{"compound": "bare ruthenium(0001)", "system": "reaction Ru(tmm)(CO)3 → Ru(tmm)(CO)2* + CO* (Ru(tmm)(CO)3 = tricarbonyl(trimethylenemethane)ruthenium) at a full inhibitor layer of (tert-butyl)(dimethylamino)dimethylsilane (bound by SiMe2(tBu)(NMe2) → SiC8H20N* + ½ H2; 1.9 per nm²), less one molecule per cell,, 1.57 nm² cell", "method": "r2SCAN+rVV10", "remark": "an unconfirmed saddle", "transition-state Bader charge of the reacting C atom [e]": 0.49}